{"formula": "anatase HfO2", "case": "(100) facet, film 7.9 angstroms in thickness", "xc": "PBE0@PBE", "ionization potential [eV]": 8.33}
{"formula": "ordered Mg0.5Zn0.5O", "sg": "P3m1", "case": "(11-20) facet, film 4.9 angstroms in thickness", "xc": "r²SCAN+rVV10", "ionization potential [eV]": 5.94}
{"formula": "Si3Ge2Sn", "sg": "P3m1", "case": "(11-20) facet, 8.1-Å-thick slab passivated with hydrogen", "xc": "GGA-PBEsol", "ionization potential [eV]": 4.58}
{"formula": "LiScS2", "sg": "P-6m2", "case": "(11-20) facet, film 13.0 angstroms in thickness", "xc": "GGA-PBEsol", "ionization potential [eV]": 5.06}
{"formula": "CdBiO2Cl", "sg": "P21/m", "case": "ultrathin sheet, 1-layer", "xc": "PBE+D3(BJ)", "ionization potential [eV]": 6.90}
{"formula": "PbSnSTe", "sg": "R3m", "case": "(11-20) surface, 4.4 Å film", "xc": "HSE06@PBE", "ionization potential [eV]": 5.08}
{"formula": "GeSiO4", "sg": "P21", "case": "(001) surface, 7.0 Å film", "xc": "DFT-LDA", "ionization potential [eV]": 8.19}
{"formula": "Mg2SSe", "sg": "R3m", "case": "(11-20) surface, 4.1 Å film", "xc": "GGA-PBE", "ionization potential [eV]": 6.49}